Computed values

## Zn2HgK2GeTe6 (C2/c), (001) surface plane
r²SCAN+rVV10 results
VBM depth below vacuum: 4.59 eV

## W3TaB4 (Imm2)
DFT (r2SCAN) results
mass per unit volume: 15.27 g/cm³
E_compound − E_competing phases: 1 meV atom⁻¹
E_coh: 7.59 eV atom⁻¹
DOS at EF: 0.30 per eV per atom

## Tl2HgS2 (P-1)
DFT (r2SCAN) results
mass per unit volume: 7.67 g/cm³
E_compound − E_competing phases: 26 meV atom⁻¹
E_coh: 2.44 eV atom⁻¹

## SnSr10RbSb9 (Cc)
r²SCAN+rVV10 results
thermal-conductivity-weighted median phonon mean free path at room temperature from r2SCAN BTE calculations: 18.9 nm
r2SCAN BTE 4ph share of heat-carrying phonon scattering at room temperature: 7.0 %

## Sn2Co3Ge (P6/mmm)
DFT (r2SCAN) results
mass per unit volume: 8.29 g/cm³
E_compound − E_competing phases: 121 meV atom⁻¹
E_coh: 4.01 eV atom⁻¹
DOS at EF: 0.46 per eV per atom

## Mo2O11P2 (Fmm2), temperature: 300
r²SCAN+U results
average κL at room temperature without isotope scattering (r2SCAN+U, phonon BTE): 2.01 W/(m·K)
r2SCAN+U BTE 4ph share of heat-carrying phonon scattering at room temperature: 27.6 %
r2SCAN+U BTE phonon MFP at 50% thermal conductivity accumulation at room temperature: 2.3 nm

## CdHgTe2 (P3m1)
DFT (r2SCAN) results
r2SCAN-BTE κl ∥ a at room temperature: 1.14 W/(m·K)
b-axis κl at room temperature obtained by solving the BTE with the r²SCAN functional: 1.14 W/(m·K)
c-axis phonon thermal conductivity κph at room temperature (Boltzmann transport equation, r²SCAN meta-GGA): 1.04 W/(m·K)
thermal-conductivity-weighted median phonon mean free path at room temperature from r2SCAN BTE calculations: 19.9 nm
isotopically pure average lattice thermal conductivity at room temperature (r2SCAN, BTE): 1.11 W/(m·K)
r2SCAN BTE 4ph share of heat-carrying phonon scattering at room temperature: 43.6 %

## MgK4P14 (P1), temperature: 300
DFT (r2SCAN) results
c-axis phonon thermal conductivity κph at room temperature (Boltzmann transport equation, r²SCAN meta-GGA): 0.28 W/(m·K)

## Na3Ti4O8 (R-3m)
DFT (r2SCAN) results
formation enthalpy: -2.84 eV atom⁻¹

## CClF3 (R3m), (10-10) surface plane
r²SCAN+rVV10 results
surface energy: 0.09 J m-2

## LiSbSe2 (Fd-3m), carriers: both
hybrid DFT (HSE06) results
HSE06 minimum direct VB1–VB2 splitting near the VBM: 0.23 eV
HSE06 max(me*, mh*) over all directions: 0.75 m_0

## Ga2Li (P63/mmc)
DFT (r2SCAN) results
formation enthalpy: -0.27 eV atom⁻¹